compound, symmetry, method, result
Co2Se2ICl, No. 25, r²SCAN+rVV10, field gradient Vzz (I) -39.8 ×10²¹ V/m²; field gradient's asymmetry (I) 0.04; quadrupole coupling size (I) 662 MHz; highest NQR line (I) 199 MHz; field gradient Vzz (Cl) -12.5 ×10²¹ V/m²; field gradient's asymmetry (Cl) 0.40
Sc5Pd2Al4, No. 55, r2SCAN, field gradient Vzz (Pd) 13.0 ×10²¹ V/m²; field gradient's asymmetry (Pd) 0.44; quadrupole coupling size (Pd) 207 MHz; highest NQR line (Pd) 60.0 MHz
CuZn2SbSe4, No. 121, r²SCAN+rVV10, field gradient Vzz (Cu) -0.69 ×10²¹ V/m²; field gradient's asymmetry (Cu) 0.00; quadrupole coupling size (Cu) 3.66 MHz; highest NQR line (Cu) 1.83 MHz; field gradient Vzz (Zn) 1.35 ×10²¹ V/m²; field gradient's asymmetry (Zn) 0.00
Mn3Fe(PO4)6, No. 146, r²SCAN+U, field gradient Vzz (Fe) 0.10 ×10²¹ V/m²; field gradient's asymmetry (Fe) 0.00